{"formula": "In1 Sc1 Sr1", "sg": "P4/nmm", "xc": "DFT (PBEsol)", "volume per atom [Å³ per atom]": 31.0}